compound	space group	method	result
ScRhF₆ (scandium rhodium fluoride)	No. 148	r2SCAN meta-GGA	root-mean-square displacement of Sc along one axis at 0 K 0.042 Å; root-mean-square displacement of Rh along one axis at 0 K 0.033 Å; root-mean-square displacement of F along one axis at 0 K 0.063 Å
NaHF2	R-3m	r2SCAN meta-GGA	root-mean-square displacement of Na along one axis at 0 K 0.069 Å; root-mean-square displacement of H along one axis at 0 K 0.126 Å; root-mean-square displacement of F along one axis at 0 K 0.074 Å
Cs2AgInCl6 double perovskite	Fm-3m	r2SCAN+rVV10	root-mean-square displacement of Cs along one axis at 0 K 0.051 Å; root-mean-square displacement of Ag along one axis at 0 K 0.048 Å; root-mean-square displacement of In along one axis at 0 K 0.040 Å; root-mean-square displacement of Cl along one axis at 0 K 0.067 Å
Mg2Pd	Fd-3m	r2SCAN meta-GGA	root-mean-square displacement of Mg along one axis at 0 K 0.060 Å; root-mean-square displacement of Pd along one axis at 0 K 0.042 Å
In₇AlSb₈ (indium aluminum antimonide)	No. 216	r2SCAN+rVV10	root-mean-square displacement of In along one axis at 0 K 0.044 Å; root-mean-square displacement of Al along one axis at 0 K 0.056 Å; root-mean-square displacement of Sb along one axis at 0 K 0.041 Å
YSc₃B₄O₁₂	No. 2	r2SCAN meta-GGA	root-mean-square displacement of Y along one axis at 0 K 0.037 Å; root-mean-square displacement of Sc along one axis at 0 K 0.042 Å; root-mean-square displacement of B along one axis at 0 K 0.052 Å; root-mean-square displacement of O along one axis at 0 K 0.056 Å
Sc₂Al intermetallic	No. 194	r2SCAN meta-GGA	root-mean-square displacement of Sc along one axis at 0 K 0.051 Å; root-mean-square displacement of Al along one axis at 0 K 0.056 Å
Sr3Ta6Si4O26	P-62m	r2SCAN meta-GGA	root-mean-square displacement of Sr along one axis at 0 K 0.050 Å; root-mean-square displacement of Ta along one axis at 0 K 0.028 Å; root-mean-square displacement of Si along one axis at 0 K 0.039 Å; root-mean-square displacement of O along one axis at 0 K 0.060 Å
MgTeO₄	No. 14	r2SCAN meta-GGA	root-mean-square displacement of Mg along one axis at 0 K 0.051 Å; root-mean-square displacement of Te along one axis at 0 K 0.027 Å; root-mean-square displacement of O along one axis at 0 K 0.053 Å
C2H6MnO6P2	P-1	r2SCAN+rVV10	root-mean-square displacement of Mn along one axis at 0 K 0.046 Å; root-mean-square displacement of H along one axis at 0 K 0.133 Å; root-mean-square displacement of C along one axis at 0 K 0.063 Å; root-mean-square displacement of P along one axis at 0 K 0.044 Å; root-mean-square displacement of O along one axis at 0 K 0.064 Å
Cs₃Ac₃ThSe₈ (cesium actinium thorium selenide)	No. 166	r2SCAN+rVV10	root-mean-square displacement of Cs along one axis at 0 K 0.050 Å; root-mean-square displacement of Ac along one axis at 0 K 0.035 Å; root-mean-square displacement of Th along one axis at 0 K 0.032 Å; root-mean-square displacement of Se along one axis at 0 K 0.046 Å
Y₃InS₆ (yttrium indium sulfide)	No. 58	r2SCAN meta-GGA	root-mean-square displacement of Y along one axis at 0 K 0.040 Å; root-mean-square displacement of In along one axis at 0 K 0.040 Å; root-mean-square displacement of S along one axis at 0 K 0.050 Å
InGa₃O₆ (indium gallium oxide)	No. 8	r2SCAN meta-GGA	root-mean-square displacement of In along one axis at 0 K 0.033 Å; root-mean-square displacement of Ga along one axis at 0 K 0.039 Å; root-mean-square displacement of O along one axis at 0 K 0.055 Å
NaPdPS4	I4/mcm	r2SCAN meta-GGA	root-mean-square displacement of Na along one axis at 0 K 0.089 Å; root-mean-square displacement of Pd along one axis at 0 K 0.043 Å; root-mean-square displacement of P along one axis at 0 K 0.050 Å; root-mean-square displacement of S along one axis at 0 K 0.058 Å
Rb2PtF6	P-3m1	r2SCAN meta-GGA	root-mean-square displacement of Rb along one axis at 0 K 0.051 Å; root-mean-square displacement of Pt along one axis at 0 K 0.034 Å; root-mean-square displacement of F along one axis at 0 K 0.069 Å
BaNpO₄(OH)·H₂O	No. 2	r2SCAN meta-GGA	root-mean-square displacement of Ba along one axis at 0 K 0.039 Å; root-mean-square displacement of Np along one axis at 0 K 0.030 Å; root-mean-square displacement of O along one axis at 0 K 0.069 Å; root-mean-square displacement of H along one axis at 0 K 0.148 Å